Computed values

compound; case; method; remark; result
oxygen vacancy in amorphous indium–tungsten oxide (In:W atomic ratio 14:1); O site adjacent to 4 × In, average of 9 such sites; HSE06; "a learned potential made the glass; probably too shallow; leaves out levels buried in the valence band; some of its traps are shallow in r2SCAN, and may ionise in a larger cell"; occupied Kohn-Sham defect level with respect to the conduction band edge, charge 0 -0.97 eV
a-In-Si-O (In:Si = 5:1) containing an H_i defect; site-averaged; HSE06; "a learned potential made the glass; not checked against measurements; leaves out levels buried in the valence band, so may be too shallow; some of its traps are shallow in r2SCAN, and may ionise in a larger cell"; εKS − ε_CBM for the occupied defect state, charge -1, hydroxyl with two trapped electrons beside it -0.68 eV
oxygen vacancy in amorphous indium–tin oxide (In:Sn atomic ratio 5:1); averaged over 5 sites with 2 In and 1 Sn around the O site; HSE06; "a learned potential made the glass; probably too shallow; leaves out levels buried in the valence band; some of its traps are shallow in r2SCAN, and may ionise in a larger cell"; occupied Kohn-Sham defect level with respect to the conduction band edge, charge 0 -0.78 eV
an O vacancy holding one H in amorphous Al-Sn-Zn oxide (Al:Sn:Zn = 1:2:4); mean over sites; DD-PBE0; "a learned potential made the glass; not checked against measurements; leaves out levels buried in the valence band, so may be too shallow; some of its traps are shallow in r2SCAN, and may ionise in a larger cell"; occupied Kohn-Sham defect level with respect to the conduction band edge, charge -1 -1.96 eV
hydrogen interstitial (H_i) in a-In-Ga-Mg-O with In:Ga:Mg = 1:1:1; site-averaged; DD-PBE0; "a learned potential made the glass; not checked against measurements; leaves out levels buried in the valence band, so may be too shallow; some of its traps are shallow in r2SCAN, and may ionise in a larger cell"; εKS − ε_CBM for the occupied defect state, charge -1, hydroxyl with two trapped electrons beside it -2.36 eV
a-In-Sn-O (In:Sn = 9:1) containing an H_i defect; site-averaged; HSE06; "a learned potential made the glass; not checked against measurements; leaves out levels buried in the valence band, so may be too shallow; some of its traps are shallow in r2SCAN, and may ionise in a larger cell"; εKS − ε_CBM for the occupied defect state, charge -1, hydroxyl with two trapped electrons beside it -0.40 eV